Task: estimate the r2SCAN + one-dimensional multiphonon theory with HSE06 coupling result for a fluorine–vacancy defect pair (F<sub>O</sub>–Va<sub>O</sub>) in baddeleyite-type hafnium oxide (4-fold Hf-coordinated O site (mean distance 2.20 Å) and 3-fold Hf-coordinated O site (mean distance 2.08 Å), total magnetic moment 0 μB for q = -1 and 1 μB for q = -2) (remark: a lower electronic state was found; one charge would lose its carrier to a band; such values missed their lab check badly, and real capture can be far faster).
Answer: electron capture cross-section σ<sub>n</sub> at 300 K via direct multiphonon emission, defect charge q = -1 before capture 8.4e-20 cm²